First-principles data

Co_i in amorphous TeO<sub>2</sub>, lowest-energy site per supercell, averaged over supercells / PBEsol on r²SCAN geometries (remark: not checked against measurements; a learned potential made the glass) / transition level above valence band (+3/+2): 0.82 eV
MgZnO2 (Pmc21), Ge on Zn's site, an ordered alloy / DD-RSH-CAM (remark: the host's gap may be too wide) / transition level above valence band (+2/0): 4.97 eV / transition level below conduction band (+2/0): 0.76 eV
C-type yttrium(III) oxide, Mn incorporated on the Y sublattice, yttrium site having 6 oxygen neighbours, mean distance 2.28 Å, excess of spin-up over spin-down worth 4 μB at charge 0 and 5 μB at charge -1 / HSE06 hybrid DFT / transition level above valence band (0/-1): 2.70 eV / transition level below conduction band (0/-1): 2.96 eV
zinc-blende BN, N monovacancy (V<sub>N</sub>), total magnetic moment 1 μB for q = 0 and 0 μB for q = -1 / HSE06 hybrid DFT / transition level above valence band (0/-1): 4.71 eV / transition level below conduction band (0/-1): 1.07 eV
interstitial Fe inside the layer in free-standing monolayer InSe / rev-vdW-DF2 (remark: the same atoms are lower as another defect; its charges may be different centres; such values missed their lab check) / transition level above valence band (+1/0): 0.67 eV / transition level below conduction band (+1/0): 0.80 eV / transition level relative to the vacuum level (+1/0): -5.49 eV / transition level above valence band (0/-1): 2.46 eV / transition level below conduction band (0/-1): -1.00 eV / transition level relative to the vacuum level (0/-1): -3.70 eV
sapphire (Al<sub>2</sub>O<sub>3</sub>), Mg-Mg pair (Mg<sub>Al</sub>–Mg<sub>Al</sub>), most stable configuration of each charge state / DD-r²SCAN (remark: the spin is unsure; not checked against measurements) / transition level above valence band (+1/0): 1.11 eV / pressure coefficient of the transition level's height above the valence band (+1/0): -10 meV/GPa / pressure coefficient of the transition level's depth below the conduction band (+1/0): 60 meV/GPa
c-Si, Zn-C pair (Zn<sub>Si</sub>–C<sub>i</sub>), total magnetization (μB): 0 for q = 0, 1 for q = -1, metastable minimum for q = -1 / HSE06 hybrid DFT (remark: it has rearranged away from the named sites; the same atoms are lower as another defect; one charge would lose its carrier to a band) / transition level above valence band (0/-1): 1.20 eV / transition level below conduction band (0/-1): -0.06 eV
HfZrO4 (Pc), Sc on Hf's site, net spin 1 μB at charge 0 and 0 μB at charge -1 / DD-r²SCAN (remark: the same atoms are lower as another defect; the host itself traps this carrier about as well) / transition level above valence band (0/-1): 1.14 eV / transition level below conduction band (0/-1): 5.19 eV
zinc-blende ZnS, P on the Zn site (P<sub>Zn</sub>) / G0W0 from r²SCAN + r²SCAN relaxation energies (remark: a charge may not be stable; the host's gap may be too narrow; not converged with the cell's size; not checked against measurements) / transition level above valence band (-1/-2): 3.56 eV
orthorhombic YF<sub>3</sub> (Pnma), C on the Y site (C<sub>Y</sub>) / HSE06 hybrid DFT (remark: an unsure finite-size correction; the host's gap may be too narrow; this method missed its lab check) / transition level above valence band (-4/-5): 8.81 eV / transition level below conduction band (-4/-5): 1.42 eV
rutile GeO2 (P42/mnm), Nb on Ge's site / DD-RSH-CAM (remark: less sure for a partly filled d or f shell; the host's gap may be too wide; this method missed its lab check) / transition level above valence band (+1/0): 3.71 eV / transition level below conduction band (+1/0): 1.48 eV
3C-SiC (F-43m), Ag on the Si site (Ag<sub>Si</sub>), total magnetic moment 3 μB for q = 0 and 2 μB for q = -1 / DD-r²SCAN (remark: the spin is unsure) / transition level above valence band (0/-1): 1.78 eV / transition level below conduction band (0/-1): 0.82 eV
interstitial O in amorphous In-Ga-Zn oxide (In:Ga:Zn = 2:1:3), at a site where it rests at charge 0 as a peroxide ion, with O bonded to Zn at 2.01 Å, Ga at 2.13 Å, Zn at 2.39 Å, and O bonded to Zn at 1.98 Å, Zn at 2.09 Å, In at 2.50 Å / HSE06 hybrid DFT (remark: a learned potential made the glass; not checked against measurements, and a related check on crystals missed; one site in one model; includes a lasting rearrangement of the glass) / transition level above valence band (0/-2): 1.71 eV
normal spinel Al<sub>2</sub>MgO<sub>4</sub>, Pt interstitial defect (Pt<sub>i</sub>) / HSE06 hybrid DFT (remark: a lower state may be missing; spin-orbit coupling matters here, and is left out; less sure for a partly filled d or f shell; the host's gap may be too narrow; the guest may have taken a host atom's site; this method missed its lab check) / transition level above valence band (+4/+2): 2.26 eV / transition level below conduction band (+4/+2): 4.92 eV / transition level above valence band (0/-2): 5.74 eV / transition level below conduction band (0/-2): 1.45 eV
Al<sub>7</sub>ScN<sub>8</sub> (Cm), Ce on the Al site (Ce<sub>Al</sub>), ordered compound, not a random alloy, Wyckoff site 2a, 4 × N at d<sub>avg</sub> = 1.91 Å / DD-RSH-CAM (remark: less sure for a partly filled d or f shell; not checked against measurements) / transition level above valence band (+1/0): 3.08 eV / transition level below conduction band (+1/0): 2.92 eV / transition level above valence band (0/-1): 5.67 eV / transition level below conduction band (0/-1): 0.33 eV
ZnGaInO<sub>4</sub> (P2/m), Al-vacancy pair (Al<sub>Zn</sub>–V<sub>Zn</sub>), ordered cations, spin moment of 1 μB in the +2 charge state and 0 μB in the +1 charge state / DD-r²SCAN (remark: one charge is never the lowest (negative U)) / transition level above valence band (+2/+1): 1.61 eV / transition level below conduction band (+2/+1): 2.47 eV
wurtzite AlN, W on the Al site (W<sub>Al</sub>), total magnetic moment 2 μB for q = +1 and 3 μB for q = 0 / DD-r²SCAN (remark: the spin is unsure) / transition level above valence band (+1/0): 4.52 eV / transition level below conduction band (+1/0): 2.13 eV
cubic In<sub>2</sub>O<sub>3</sub>, Al-Mo pair (Al<sub>In</sub>–Mo<sub>In</sub>), most stable configuration of each charge state / r2SCAN meta-GGA (remark: its two charges lie on unlike sites or axes; not checked against measurements) / transition level above valence band (+3/+2): 1.11 eV / pressure coefficient of the transition level's height above the valence band (+3/+2): -14 meV/GPa / pressure coefficient of the transition level's depth below the conduction band (+3/+2): 48 meV/GPa
CuAu-I ordered GaInAs<sub>2</sub>, Cu on the Ga site (Cu<sub>Ga</sub>), total magnetic moment 1 μB for q = -1 and 0 μB for q = -2 / r2SCAN meta-GGA (remark: one charge would lose its carrier to a band; this method missed its lab check) / transition level above valence band (-1/-2): 0.38 eV / transition level below conduction band (-1/-2): -0.08 eV
InAl3P4 (P-43m), Pt on Al's site, an ordered alloy / HSE06 hybrid DFT (remark: spin-orbit coupling matters here, and is left out; less sure for a partly filled d or f shell; the host's gap may be too narrow) / transition level above valence band (+1/0): 0.68 eV / transition level below conduction band (+1/0): 1.73 eV / transition level above valence band (0/-1): 1.24 eV / transition level below conduction band (0/-1): 1.16 eV / transition level above valence band (-1/-2): 1.96 eV / transition level below conduction band (-1/-2): 0.45 eV
MgZnSe2 (P-4m2), Cu on Mg's site, an ordered alloy / DD-RSH-CAM (remark: less sure for a partly filled d or f shell; this method missed its lab check) / transition level above valence band (0/-1): 2.28 eV / transition level below conduction band (0/-1): 1.48 eV
zinc-blende AlP, Cu on the Al site (Cu<sub>Al</sub>) / r²SCAN with HSE06 band edges + a polaron self-interaction correction (remark: less sure for a partly filled d or f shell; this method missed its lab check) / transition level above valence band (-1/-2): 1.64 eV / transition level below conduction band (-1/-2): 0.64 eV
HfSiO4 (I41/amd), N on O's site, net spin 1 μB at charge +2 and 0 μB at charge +1, in a metastable form at charge +2 / r2SCAN meta-GGA (remark: one charge is never the lowest (negative U); the same atoms are lower as another defect; the spin is unsure; this method missed its lab check) / transition level above valence band (+2/+1): 0.19 eV / transition level below conduction band (+2/+1): 5.81 eV
vanadium interstitial in amorphous Si<sub>3</sub>N<sub>4</sub>, lowest-energy site per supercell, averaged over supercells / r²SCAN+rVV10 on r²SCAN geometries (remark: not checked against measurements; a learned potential made the glass; the guest binds to a flaw of the glass in some cells) / transition level above valence band (+3/+2): 0.46 eV / transition level above valence band (+2/0): 1.46 eV
wurtzite GaN (P63mc), As on N's site next to Fe on Ga's site, in its lowest form at each charge / r2SCAN meta-GGA (remark: not checked against measurements) / transition level above valence band (+1/0): 0.95 eV / pressure coefficient of the transition level's height above the valence band (+1/0): 9 meV/GPa / pressure coefficient of the transition level's depth below the conduction band (+1/0): 26 meV/GPa
InAlP2 (P-4m2), interstitial B / DD-RSH-CAM (remark: a charge may not be stable; a lower state may be missing; this method missed its lab check) / transition level above valence band (-1/-2): 2.31 eV / transition level below conduction band (-1/-2): 0.06 eV
Al<sub>3</sub>InAs<sub>4</sub> (P-43m), Li interstitial defect (Li<sub>i</sub>), ordered phase of the alloy / HSE06 + a hydrogenic model with r²SCAN's band mass (remark: a lower state may be missing; this method missed its lab check) / transition level above valence band (+1/0): 2.10 eV / transition level below conduction band (+1/0): 0.06 eV
isolated Mo atom dissolved in compacted a-SiO<sub>2</sub>, lowest-energy site per supercell, averaged over supercells / DD-PBE0 on r²SCAN geometries (remark: not checked against measurements; the glass is a bond-switching model) / transition level above valence band (+3/+2): 3.41 eV / transition level above valence band (+2/+1): 5.22 eV / transition level above valence band (+1/0): 6.18 eV
alpha-quartz SiO<sub>2</sub>, Al-Ge pair (Al<sub>Si</sub>–Ge<sub>Si</sub>), total magnetization (μB): 2 for q = +1, 1 for q = 0, metastable minimum for q = +1 / HSE06 hybrid DFT (remark: the pair isn't bound at some charges) / transition level above valence band (+1/0): 0.05 eV / transition level below conduction band (+1/0): 7.77 eV
Ru interstitial inside the layer of free-standing monolayer 2H-MoS<sub>2</sub> / rev-vdW-DF2 (remark: the same atoms are lower as another defect; such values missed their lab check) / transition level above valence band (+1/0): 0.17 eV / transition level below conduction band (+1/0): 1.55 eV / transition level relative to the vacuum level (+1/0): -5.99 eV / transition level above valence band (0/-1): 2.08 eV / transition level below conduction band (0/-1): -0.35 eV / transition level relative to the vacuum level (0/-1): -4.08 eV
monoclinic HfO2 (P21/c), Sn on Hf's site next to Sn on Hf's site, in its lowest form at each charge / HSE06 hybrid DFT (remark: not checked against measurements) / transition level above valence band (+1/0): 0.22 eV / pressure coefficient of the transition level's height above the valence band (+1/0): -6 meV/GPa / pressure coefficient of the transition level's depth below the conduction band (+1/0): 6 meV/GPa
wurtzite ZnO (P63mc), Tc on Zn's site, in its lowest form at each charge / HSEsol (remark: the spin is unsure; not checked against measurements) / transition level above valence band (+3/+2): 1.17 eV / pressure coefficient of the transition level's height above the valence band (+3/+2): -37 meV/GPa / pressure coefficient of the transition level's depth below the conduction band (+3/+2): 51 meV/GPa